Calculated properties

compound	space group	method	formation energy [eV/atom]
Pd3PtMg2	Cmmm	r2SCAN+SOC	-0.58